optB86b-vdW on r2SCAN geometries predicts that Fe in solid solution in Al1 Os1 in #221 (rich limits from the elemental reference phases or the onset of spontaneous vacancy formation, neglecting secondary compound phases) (remark: the same calculation in r2SCAN missed its lab check; this route is in doubt) has an equilibrium activation energy of diffusion by Os vacancies, from its most stable site (Os-rich) of 4.06 eV and an equilibrium activation energy of diffusion by Os vacancies, from its most stable site (Al-rich) of 3.22 eV.